DFT results

Within r2SCAN+rVV10, a surface Ru atom (bonded to 9 Ru, and to F of the adsorbate; 1.2 Å below the adsorbate-free surface's top heavy atom; one of 3 alike) beside reacted ClF3 (split into Cl (on Ru) and 3 × F (on Ru)) on Ru(0001), with a quarter layer of O in hcp hollows (2×2) (coverage 0.99 per nm²) (remark: other products may be lower) is found to have a smallest bond length d(Ru–Ru) of 2.57 Å, a length of the longest ruthenium–ruthenium bond of 2.72 Å and a Ru(surface)-F(adsorbate) bond distance of 1.92 Å.